Computed values

1. RbLiPbO3 (space group P21/m): r2SCAN+rVV10 mass density 6.14 g cm⁻³, signed distance to the hull of all other phases (positive above) -1 meV/atom, cohesive energy 3.84 eV/atom